Task: estimate the optB86b-vdW result for a (110)-oriented surface of orthorhombic YTaN₂O in Pmc2₁ (12.5-Å-thick slab) (remark: doubtful: it includes the strain energy of another functional's geometry).
Answer: surface formation energy 1.67 J/m²

Q: What does r2SCAN give for orthorhombic Ru₃Rh₂CoAl₆ in Immm?
A: The length of lattice vector a is 4.176 angstrom, the cell length b is 5.917 angstrom, the c-axis lattice parameter is 12.53 angstrom, the crystal density is 7.827 g/cc, the mean nearest-neighbour (NN) spacing is 2.535 angstrom and the shortest interatomic distance is 2.523 angstrom.

Task: estimate the r2SCAN+D4 result for neutral Te_Br in rhombohedral Sr₂TeBr₂ in R3̄m (relative to the pure elements, supercell of 35 atoms).
Answer: formation energy E_f 3.11 eV

Q: What does PBEsol give for tetragonal Pb₅SSe₂Te₂ in I4mm?
A: The theoretical minimum direct energy gap is 0.368 eV.

Task: estimate the r2SCAN result for monoclinic Pd₆Ag₇Hg in C2.
Answer: V/N 16.4 Å³ per atom

As measured, bulk CdSiP2 (chalcopyrite, I-42d) has a smallest direct gap of 2.65 eV (293 K, thermoreflectance).
Q: What does r2SCAN give for the (110) surface of CdSiP2 in I-42d (14.0 Å film)?
A: The theoretical minimum direct energy gap is 1.417 eV.

Q: What does PBEsol give for neutral V_Ag (site 1 of 2) in tetragonal MnAu₁₂Ag₃ in P4/mmm (relative to the pure elements, supercell of 32 atoms)?
A: The formation energy E_f is 0.74 eV.

Q: What does HISS give for a (101̄0) slab of Ca₂MgRh₃ (approximately 10 Å thick, indexed in the ordered unit cell, with Sr on the outermost Ca sites)?
A: The theoretical band gap is 0.00 eV.

Task: estimate the mBEEF result for Ta_Nb in rhombohedral CsNbCl₆ in R3̄m (1 of 4 replaced).
Answer: substitutional energy -0.35 eV

Task: estimate the vdW-DF2 result for a (001)-oriented surface of monoclinic CrP₄ in C2/c (7.9-Å-thick slab) (remark: doubtful).
Answer: magnetic moment 0.12 μB/atom

Task: estimate the vdW-DF2 result for a two-dimensional structure of tetragonal RuS in P4/nmm (2L).
Answer: density of states within about 0.2 eV of the Fermi energy 0.332 states/eV per atom

Q: What does r2SCAN give for a (001) slab of ZrIn₂ (t ≈ 14 Å, outermost In atoms replaced with Sn)?
A: The WF is 3.83 eV.

Task: estimate the HSEsol result for cubic InSnBi in F4̄3m.
Answer: theoretical band gap 0.00 eV

Q: What does r2SCAN give for tetragonal Mg₂Sc₃Hf in P4/mmm?
A: The elastic stiffness coefficient c33 is 75.88 GPa, the elastic stiffness coefficient c44 is 61.70 GPa, the longitudinal wave speed c_L in a polycrystal is 5.031 km s⁻¹, the shear sound speed (polycrystalline) is 2.962 km s⁻¹ and the Debye temperature (elastic) is 341.6 K.

Q: What does PBEsol give for Ta substituting for Zr in MgZrF6 in Fm-3m (1 in 4)?
A: The total spin moment m_s of the cell is 1 μB and the largest local magnetic moment (spin contribution) is 0.510 μB.

Q: What does HSE06 give for Mg_Zn in tetragonal LaAu₂Zn₂ in I4/mmm (1 of 10 replaced)?
A: The substitutional energy is -0.24 eV.

Task: estimate the HISS+SOC result for a (010)-oriented surface of monoclinic Al₃B₂P₄As in Cm (3.6-Å-thick slab).
Answer: conduction band minimum below the vacuum level 3.62 eV

Task: estimate the r2SCAN result for Se_Mg in orthorhombic MgVO₃ in Cmcm (1 of 8 replaced).
Answer: substitutional energy 6.49 eV

Task: estimate the HSE06 result for neutral V_S in orthorhombic Y₃AsS₂ in Immm (relative to the pure elements, supercell of 30 atoms) (remark: doubtful: it includes the strain energy of another functional's geometry).
Answer: formation energy E_f 4.46 eV

Task: estimate the r2SCAN+rVV10 result for neutral V_La in rhombohedral La₂Ir₃Ga in R3̄m (relative to the pure elements, supercell of 24 atoms).
Answer: formation energy E_f 2.56 eV

Q: What does HSE06 give for a (100)-oriented surface of orthorhombic KScRu₂O₆ in Imm2 (8.4-Å-thick slab) (remark: doubtful)?
A: The theoretical band gap is 0.78 eV.

Q: What does DD-RSH-CAM give for Sb_Se (site 1 of 2) in monoclinic Ag₂Ga₂Se₃Te in C2 (1 of 12 replaced) (remark: doubtful)?
A: The total spin moment m_s of the cell is 1 μB and the largest local magnetic moment (spin contribution) is 0.386 μB.

Q: What does OFR2 give for tetragonal Ga₄Fe₄N in I4/mmm (remark: doubtful: it includes the strain energy of another functional's geometry)?
A: The energy relative to the composition-weighted average of Fe₈N and Ga₈N in their I4/mmm forms is 120.0 meV/atom.

Task: estimate the PBEsol result for a (110)-oriented surface of full-Heusler TiMn₂Al (6.2-Å-thick slab) (remark: doubtful).
Answer: magnetic moment 0.92 μB/atom